Calculated properties

Compound & Space group & Case & Theory & Remark & Ionisation energy [eV] \\
\hline
InAlPSb & P3m1 & (11-20) surface, 8.5 Å film & GGA-PBE & - & 4.86 \\
monoclinic In$_{2}$BiSbTe$_{6}$ & No. 8 & sheet, 1 layer & HSE06 & doubtful: the step to a band edge, which was taken from another method's bands, may not hold here & 5.38 \\